r2SCAN+rVV10 run on monoclinic (P21/c) ZrO2, clamped to the polar phase's (111) plane at +3% biaxial strain, in its own lowest orientation (remark: not checked against measurements) finished: mean static k value at fixed strain = 21.5, out-of-plane static permittivity at fixed strain, long axis about 55° and twofold axis about 55° from the film normal, with the normal inside the obtuse monoclinic angle = 21.7, direction-averaged optical permittivity = 5.02, ε_min^S (static, smallest principal value) = 17.7, middle principal static relative permittivity at fixed strain = 22.6, largest principal static relative permittivity ε^S = 24.3
GGA-PBEsol run on rutile TiO2 with 2 Nd for Ti and 1 O vacancy in 16 formula units, lowest arrangement found, stress-free, space group P1, the ideal rutile cell's axes a ≤ b, single domain at 0 K and fixed strain (remark: the same calculation in r2SCAN+rVV10 missed its lab check; the rutile cell is partly reconstructed; the rutile cell can't hold a distortion that may lower it; the cell is polar, so this may be a frozen ferroelectric's response; undoped rutile TiO2 comes out much too soft) finished: orientationally averaged static dielectric constant = 67.6, static εr (E ∥ a) = 45.8, total (electronic + ionic) dielectric constant along b = 58.0, static k value in the c direction = 99.1
r²SCAN run on strontium and molybdenum co-doped ZrO₂, monoclinic P21/c polymorph, 3.12% and 3.12% of cation sites respectively, zero external stress, random alloy modelled by one Zr₃₀SrMoO₆₄ SQS finished: mean static k value at fixed strain = 21.3, ε_min^S (static, smallest principal value) = 17.2, middle principal static relative permittivity at fixed strain = 22.4, largest principal static relative permittivity ε^S = 24.3
GGA-PBEsol run on Hf₀.₅Zr₀.₅O₂:Ca (Pca2₁, 6.25% cation-site substitution, 3.12% of O sites vacant for charge balance), (111) film, 0% biaxial strain, one Hf₁₅Zr₁₅Ca₂O₆₂ SQS (remark: not checked against measurements) finished: mean static k value at fixed strain = 24.1, through-thickness static dielectric constant at fixed strain = 24.5, direction-averaged optical permittivity = 5.17, εaa(0) at fixed strain, a being the long axis = 21.1, clamped static relative permittivity along b = 25.1, static dielectric constant parallel to the polarization axis c at constant strain = 26.1
r2SCAN+rVV10 run on ZrO₂:Sc (Pca2₁, 6.25% cation-site substitution, 1.56% of O sites vacant for charge balance), (111) film, +1% biaxial strain, one Zr₃₀Sc₂O₆₃ SQS (remark: not checked against measurements) finished: mean static k value at fixed strain = 26.2, through-thickness static dielectric constant at fixed strain = 25.3, direction-averaged optical permittivity = 5.00, εaa(0) at fixed strain, a being the long axis = 21.7, clamped static relative permittivity along b = 27.5, static dielectric constant parallel to the polarization axis c at constant strain = 29.5
LDA run on perovskite-structured SrHfO₃, -2% biaxial strain in the (110) film plane, Pnma symmetry, pseudocubic axes a ≤ b, one domain, cell shape and volume fixed, 0 K (remark: not checked against measurements) finished: orientationally averaged static dielectric constant = 24.2, static εr perpendicular to the film surface = 27.7, static εr (E ∥ a) = 25.4, total (electronic + ionic) dielectric constant along b = 25.4, static k value in the c direction = 22.0
r²SCAN run on HfO₂, tetragonal, S.G. P42/nmc, lattice-matched to the polar phase's (101) plane under 0% biaxial strain, in its own preferred orientation by energy (remark: the same calculation in r2SCAN+rVV10 missed its lab check; functionals disagree widely) finished: mean static k value at fixed strain = 104.7, static ε^S33 in the film frame, fourfold axis at ~45° to the film normal = 86.9, ε_min^S (static, smallest principal value) = 16.6, middle principal static relative permittivity at fixed strain = 140.7, largest principal static relative permittivity ε^S = 156.6
GGA-PBEsol run on rutile TiO₂ supercell (8 formula units) with 1 Si substituting for Ti, pseudomorphic (101) film on IrO₂, single-domain P-1 phase, ideal rutile frame, at 0 K and constant strain (remark: the same calculation in r2SCAN+rVV10 missed its lab check; undoped rutile TiO2 comes out much too soft) finished: orientationally averaged static dielectric constant = 113, static εr perpendicular to the film surface = 141, static εr (E ∥ a) = 99.1, total (electronic + ionic) dielectric constant along b = 83.6, static k value in the c direction = 156
HSE run on monoclinic (P21/c) Hf0.25Zr0.75O2 with Y on 12.5% of the cation sites and compensating vacancies on 3.12% of the O sites, stress-free, one quasi-random Zr21Hf7Y4O62 cell finished: mean static k value at fixed strain = 18.4, ε_min^S (static, smallest principal value) = 16.1, middle principal static relative permittivity at fixed strain = 18.8, largest principal static relative permittivity ε^S = 20.3
r²SCAN run on Sn-doped, O-deficient polar orthorhombic Pca2_1 ZrO₂ with Sn on 6.25% of cation sites and uncompensated vacancies on 3.12% of O sites, zero external stress, random alloy modelled by one Zr₃₀Sn₂O₆₂ SQS (remark: not checked against measurements) finished: mean static k value at fixed strain = 26.8, direction-averaged optical permittivity = 5.20, εaa(0) at fixed strain, a being the long axis = 22.7, clamped static relative permittivity along b = 28.3, static dielectric constant parallel to the polarization axis c at constant strain = 29.3
r²SCAN run on O-deficient, Y-doped monoclinic Hf₀.₅Zr₀.₅O₂ (P21/c), 6.25% of cation sites holding Y and 1.56% of O sites empty for charge neutrality, on a (111) polar-phase template at 0% epitaxial strain, in its own energetically favored orientation, one Hf₁₅Zr₁₅Y₂O₆₃ quasirandom configuration (remark: not checked against measurements; the monoclinic phase is strongly distorted) finished: mean static k value at fixed strain = 25.5, clamped static ε⊥, with the long axis at approx. 55° and the twofold axis at approx. 55° to the film normal and the normal within its acute angle = 23.5, direction-averaged optical permittivity = 4.62, ε_min^S (static, smallest principal value) = 17.3, middle principal static relative permittivity at fixed strain = 24.0, largest principal static relative permittivity ε^S = 35.3
r²SCAN run on tetragonal (P42/nmc) ZrO₂ with uncompensated O vacancies on 3.12% of the O sites, Zr₃₂O₆₂ cell, energetically most favorable orientation of this phase when held to the polar phase's (111) plane at 0% equibiaxial strain (remark: the same calculation in r2SCAN+rVV10 missed its lab check) finished: mean static k value at fixed strain = 54.1, static ε^S33 in the film frame, fourfold axis at ~55° to the film normal = 57.3, ε_min^S (static, smallest principal value) = 18.4, middle principal static relative permittivity at fixed strain = 66.1, largest principal static relative permittivity ε^S = 77.8